c-BN, N_B center, charge -1, spin 1/2, about Cs symmetry, nucleus: B with 4 N at 1.55 to 1.61 Å, 3.11 Å from the atom with the most spin, mean of 2 alike
functional: DD-PBE0 on HSE06 geometries
¹¹B Fermi contact term A_iso: 4.15 MHz
dipolar hyperfine coupling T of ¹¹B (A∥ = a_iso + 2T): 1.36 MHz
e²qQ/h for ¹¹B: 0.51 MHz
N↑ − N↓ in the atom's Voronoi cell: 0.003 electrons